Within r2SCAN+U shifted to the HSE06 gap, Cs2RbMo3F12 in R-3m is found to have a refractive index at 589 nm (across c) of 1.56 and a refractive index at 589 nm (along c) of 1.60.

Within r2SCAN+rVV10, AuBaTe2 in #122 is found to have a states at Fermi level with spin-orbit coupling of 0.22 per eV per atom.